InGaSbAs (space group P3m1) by PET-OMAD-S+D3(BJ) (machine-learned potential) → mean atomic volume 27.5 Å3/atom
realgar (arsenic monosulfide) (space group P2<sub>1</sub>/c), applied [010]–[001] shear of +3.6% by DFT-LDA → electron effective mass 0.79 m0